- hexagonal tungsten carbide (space group P$\bar{6}$m2): SevenNet-l3i5 (machine-learned potential) formation energy -0.21 eV/atom; vs experiment: formation enthalpy -41 kJ/mol, or -0.212 eV/atom (298 K)
- orthorhombic iron(III) tantalate (FeTaO$_{4}$) (space group Cmcm): SCAN (remark: doubtful: it includes the strain energy of another functional's geometry) formation energy -2.35 eV/atom
- CaAg (space group Cmcm), neutral Ca vacancy, 24-atom cell, Ca-rich: GGA-PBE formation energy 1.86 eV
- (110)-oriented half-Heusler LuNiSb surface, 4.4 Å thin film: MACE-MPA-0 (machine-learned potential) surface energy 1.14 J/m2